DFT results

r2SCAN gives Pb2CoZnO4 (P4/mmm, #123) a DOS within ~0.2 eV of EF of 0.293 states/eV per atom, a spin polarization around the Fermi energy of -53.74 % and a maximum atom-resolved spin moment of 2.177 μ_B.
MACE-MPA-0 (machine-learned potential) predicts that ordered PtIn1.5Ga0.5 (P-4m2, #115) (+2% uniaxial strain along [100]) has an E(ε) − E(0) of 1.963 meV atom⁻¹ and a uniaxial stress (tension positive) of 1.500 GPa.
PET-OMat-S (machine-learned potential) predicts that TlGaSb2 (P4/mmm, #123) (remark: doubtful: it relaxed to a cell whose proportions differ from the given one's by over 8%) has an elastic constant C11 of 56.31 GPa, an elastic constant C12 of 61.25 GPa, an elastic constant C13 of 19.67 GPa, an elastic constant C33 of 50.92 GPa and an elastic constant C44 of 9.37 GPa.
PBE gives ordered InGa0.5Al0.5O3 (Cm, #8) a B0 of 101 GPa.